| crystal | space group | case | functional | result |
|---|---|---|---|---|
| AgInSe4Zn2 | I-4, No. 82 | light: sun, lifetime: 1, gap: HSE06, bands: hse06 | a photovoltaic cell's simulation (drift-diffusion, with HSE06's gap and carriers and r2SCAN+rVV10's spectrum) | cell efficiency in sunlight 18.5 %; open-circuit voltage in sunlight 0.75 V; short-circuit current per watt in sunlight 315 mA/W; fill factor in sunlight 78 % |
| Al4As8GaIn3 | P-42m, No. 111 | light: sun, lifetime: 1, gap: HSE06, bands: semilocal | a photovoltaic cell's simulation (drift-diffusion, with HSE06's gap and AMSET on r2SCAN's bands) | cell efficiency in sunlight 19.5 %; open-circuit voltage in sunlight 0.87 V; short-circuit current per watt in sunlight 279 mA/W; fill factor in sunlight 80 % |
| AlAs7Ga6 | R3m, No. 160 | - | a photovoltaic cell's simulation (drift-diffusion, with HSE06's gap and AMSET on r2SCAN's bands) | cell efficiency in sunlight 19.4 %; fill factor in sunlight 78 %; short-circuit current per watt in sunlight 325 mA/W; open-circuit voltage in sunlight 0.76 V |
| BrIn3Te4 | Pna2_1, No. 33 | - | a photovoltaic cell's simulation (drift-diffusion, with HSE06's gap and AMSET on r2SCAN's bands) | cell efficiency in sunlight 15.2 %; fill factor in sunlight 80 %; short-circuit current per watt in sunlight 198 mA/W; open-circuit voltage in sunlight 0.96 V |